Q: What does DD-PBE0 on HSE06 geometries give for a Mn atom occupying a Zn lattice site (Mn_Zn) in wurtzite zinc monoxide (charge +2, spin 3/2, about Cs symmetry, nucleus: Zn with 4 O at 1.93 to 2.04 Å, 3.33 Å from the atom with the most spin, mean of 2 alike)?
A: The quadrupole coupling eQVzz/h of ⁶⁷Zn is 17.9 MHz and the net spin on the atom (in its Voronoi cell) is 0.008 electrons.